Calculated properties

La4BiTe7 [P-4m2], neutral Te vacancy (site 1 of 5), 24-atom cell, from the pure elements by DFT-r2SCAN (remark: doubtful) → formation energy 2.1 eV
Sr2Pt3AgGe4 [C222], indium dopant on a germanium site (site 3 of 3), site fraction 1/12 by DFT-PBEsol → density of states within about 0.4 eV of the Fermi level 0.444 states/eV per atom
NaGa5S9 [P1], mid pair by DFT-r2SCAN → lattice constant a 6.511 Å, lattice constant b 6.586 Å, lattice constant c 18.14 Å, shortest distance between the two Na atoms 3.826 Å
ZrTaC2, (010) film, about 9 Å thick, with W for the outermost Ta by GAM → density of states within about 0.2 eV of the Fermi level 0.298 states/eV per atom
Ta3W5C3N5 [Pm], neutral N vacancy (site 4 of 5), 32-atom cell by DFT-PBEsol → density of states within about 0.4 eV of the Fermi level 0.410 states/eV per atom
KLaHfZrO6 [Cm] by DFT-PBEsol → hole mass (harmonic mean over directions) 2.067 m_e, highest zone-centre vibration of the computed cell 765.9 cm⁻¹
La2Cr2C3 [C2/m], neutral hydrogen at an interstitial site, 28-atom simulation cell by r2SCAN+SOC → density of states within about 0.4 eV of the Fermi level 0.637 states/eV per atom
CaY2HfP4 [P2/m], niobium dopant on a hafnium site, site fraction 1/4 by TM (remark: doubtful: it includes the strain energy of another functional's geometry) → substitution energy 1.5 eV
TaNb2(001) slab [I4/mmm], 14.8 Å thick by r2SCAN+SOC → work function 3.6 eV
MgSc2Zn [P4/mmm] by r2SCAN+D3(BJ) → density of states within about 0.4 eV of the Fermi level 0.841 states/eV per atom
ordered RbAl0.75In0.25BiH [P3m1] by PBEsol0 (remark: doubtful: it includes the strain energy of another functional's geometry) → energy of mixing from RbInBiH and RbAlBiH in the P3m1 structure 1.414 meV/atom
Mg3TiRh4 [R-3m], neutral rhodium-on-titanium antisite, 32-atom cell, μi = μi(pure element) by DFT-HSE06 (remark: doubtful: it includes the strain energy of another functional's geometry) → formation energy 3.6 eV
Hf2TiCN2 [P-3m1], zirconium dopant on a hafnium site, site fraction 1/8 by MACE-MPA-0 (machine-learned potential) → substitution energy 0.3 eV
ZnCdV2O7 [C2] by SCAN (remark: doubtful) → hole mass (harmonic mean over directions) 2.496 m_e
Nb2V2C3 [C2/m] by SOGGA → calculated band gap 0.0 eV
Mg6Ag5Sn [Immm] by DFT-r2SCAN → density of states within about 0.4 eV of the Fermi level 0.251 states/eV per atom
Nb4N5(100) slab [I4/m], 10.2 Å thick by DFT-HSE06 → density of states within about 0.2 eV of the Fermi level 0.225 states/eV per atom
LaSc2Al3 [P4/mmm] by DFT-PBEsol → lowest optical phonon at the zone centre (negative if imaginary) 97.92 cm⁻¹
pyrite-type PdN2, vanadium dopant on a palladium site, site fraction 1/16 by DFT-r2SCAN → lattice constant a 4.990 Å, mean distance from the doped site to its 6 nearest neighbours 2.152 Å
VGeSb [P4/nmm], (100) surface, 9.0 Å film by DFT (LDA) (remark: doubtful: it includes the strain energy of another functional's geometry) → surface energy 1.6 J/m²
Pt2Au13 [P-1], neutral vacancy on the platinum sublattice, Au-rich environment, 30 atoms per supercell by optPBE-vdW (remark: doubtful: it includes the strain energy of another functional's geometry) → formation energy 0.4 eV
Ta4AuSiC2 [P-6m2], (11-20) surface, 6.3 Å film by SOGGA → density of states within about 0.2 eV of the Fermi level 0.493 states/eV per atom
Co4PdNi(11-20) slab [P-6m2], 7.6 Å thick by DFT-r2SCAN → work function 4.5 eV
Y5Ge3 [Fmmm], neutral vacancy on the germanium sublattice (9-fold site), Y-rich environment, 32 atoms per supercell by r2SCAN+SOC (remark: doubtful: it includes the strain energy of another functional's geometry) → formation energy 0.9 eV
Mg3S2Te [Cm] by DFT-PBEsol → formation energy -1.2 eV per atom
SrGe2 [R-3m], (11-20) surface, 6.2 Å film by DFT (LDA) (remark: doubtful: it includes the strain energy of another functional's geometry) → surface energy 0.7 J/m²
AgCu2BiF8 [I-4], neutral silver-on-copper antisite (site 2 of 2), 24-atom simulation cell by DFT-PBEsol → net spin moment of the cell 2.005 μB, largest spin moment on one atom 0.660 μB
MgSc3Ru2 [P4/mmm], (110) surface, 4.5 Å film by DFT-PBEsol → surface energy 1.6 J/m²
Al3P2As [P2_1], carbon dopant on a phosphorus site (site 2 of 2), site fraction 1/16 by DFT-PBEsol (remark: doubtful) → substitution energy 2.4 eV
ordered Mg0.125Cd0.375Hg0.5Te [Pm], neutral vacancy on the cadmium sublattice (site 3 of 3), 32-atom simulation cell by DFT-HSE06 (remark: doubtful: the run may have ended in a false, metastable or unconverged electronic or spin state) → calculated gap between filled and empty levels 0.000 eV
D019 Mn3Ga [P63/mmc], Hf substituting for Mn, 1 in 18 by PET-OMat-S (machine-learned potential) (remark: not the ground state) → substitution energy 0.0 eV
MnRh3Al4 [P4/mmm] by DFT-r2SCAN → calculated band gap 0.0 eV